Computed values

At the rev-vdW-DF2 level, the bond-breaking step CH3OH* → CH3O* + hydrogen adatom on ruthenium (0001) with a preadsorbed CO density of 5.9 nm⁻² (1.02 nm² cell) shows a d(O–H) at the transition state for the bond being cleaved of 1.49 Å, an imaginary frequency of the transition state (magnitude, rigid slab) of 762 cm^-1, a net Bader charge of the adsorbate at the transition state of -0.28 e and a ZPE(TS) − ZPE(reactant state) of -0.26 eV.